First-principles data

- Mg8In3 (C2/m), (100) surface, 4.8 Å film: r2SCAN meta-GGA work function Φ 3.68 eV
- orthorhombic ZnSr (001) (Pnma), 15.5 Å thin film: optB88-vdW work function Φ 2.82 eV
- tetragonal SnAgBaNaSe₄ (100) (I4̄), 3.7 Å thin film: HSE06 hybrid DFT electron affinity 3.59 eV
- orthorhombic FeLaO₃ (Imma), neutral antisite Fe on the La sublattice, vs. pure elements, 40 atoms/cell: DFT (PBEsol) (remark: doubtful) energy of formation 7.85 eV